First-principles data

| Crystal | Space group | Functional | Formation energy [eV/atom] |
|---|---|---|---|
| ThPo5 | Cmcm | r2SCAN+D4 | -0.55 |